Simulation summary

Crystal  Symmetry  Case  Method  Remark  Result
MgYPt4  F-43m  -  WC  -  DOS within ~0.2 eV of EF 0.435 states/eV per atom
cubic WO2  Fm-3m  -  WC  -  DOS within ~0.2 eV of EF 1.423 states/eV per atom; ⟨vF⟩ 2.084 10⁵ m/s
AgPt2Zn  I-4m2  -  DFT (r2SCAN)  -  DOS within ~0.2 eV of EF 0.495 states/eV per atom; ⟨vF⟩ 5.122 10⁵ m/s; ħω_p (directional average) 5.390 eV; Drude plasma frequency for light polarized in the basal plane 4.903 eV; Drude ħω_p (c-axis component) 6.250 eV; ρ0λ averaged over transport directions 11.32 10⁻¹⁶ Ω m²
orthorhombic ordered Ti0.5Hf0.5Ga0.5Al0.5  Pmmm  lattice fixed to that of TiNbGaAl  DFT (r2SCAN)  -  DOS within ~0.2 eV of EF 0.594 states/eV per atom; ⟨vF⟩ 5.173 10⁵ m/s
tetragonal RhCu2Al3  P4/mmm  -  rSCAN  -  DOS within ~0.2 eV of EF 0.331 states/eV per atom
B19 VPt  Pmma  uniaxial [010] strain of +1.6%  MGGAC  -  DOS within ~0.2 eV of EF 1.034 states/eV per atom; ⟨vF⟩ 3.159 10⁵ m/s
hexagonal CuZnAs  P6_3mc  -  DFT (PBEsol)  -  DOS within ~0.2 eV of EF 0.099 states/eV per atom
Pd2CuSn4  R-3m  +5.4% shear strain between [0001] and [1-100]  hybrid DFT (HSE06)  -  DOS within ~0.2 eV of EF 0.294 states/eV per atom; strain-induced change in total energy 7.644 meV atom⁻¹; shear component of the stress tensor 2.110 GPa
tetragonal RhCu2In  P4/mmm  uniaxial [001] strain of +1.2%  DFT (r2SCAN)  -  DOS within ~0.2 eV of EF 0.224 states/eV per atom; ⟨vF⟩ 7.181 10⁵ m/s; strain-induced change in total energy 0.879 meV atom⁻¹; applied uniaxial stress (σ > 0 for tension) 1.605 GPa
cubic Ni4N  Pm-3m  -  hybrid DFT (HSE06)  doubtful: the cells may be in different spin or electronic states, so their differences needn't come from the stated change  DOS within ~0.2 eV of EF 0.456 states/eV per atom; spin polarisation in the vicinity of the Fermi level -64.13 %
InAu2Bi  Pm  -  HSEsol  doubtful: it relaxed to a cell whose proportions differ from the given one's by over 8%  DOS within ~0.2 eV of EF 0.348 states/eV per atom; ⟨vF⟩ 9.957 10⁵ m/s
monoclinic MoTiSiGe3  C2  -  DFT-LDA  -  DOS within ~0.2 eV of EF 0.458 states/eV per atom
trigonal ScTi2N3  P-3m1  lattice fixed to that of ScHf2N3  DFT (PBEsol)  -  DOS within ~0.2 eV of EF 0.381 states/eV per atom; ħω_p (directional average) 4.493 eV; Drude plasma frequency for light polarized in the basal plane 5.006 eV; Drude ħω_p (c-axis component) 3.231 eV; ρ0λ averaged over transport directions 12.67 10⁻¹⁶ Ω m²; resistivity–mean free path product in the basal plane 10.27 10⁻¹⁶ Ω m²
orthorhombic WPt  Pmma  -  r2SCAN+SOC  -  DOS within ~0.2 eV of EF 0.586 states/eV per atom; ⟨vF⟩ 4.087 10⁵ m/s
orthorhombic GeHf3C3Sn  Amm2  -  DFT (PBEsol)  -  DOS within ~0.2 eV of EF 0.348 states/eV per atom
tetragonal BaZn2AgGe  I4mm  lattice fixed to that of BaMg2AgGe  vdW-DF-C09  -  DOS within ~0.2 eV of EF 0.422 states/eV per atom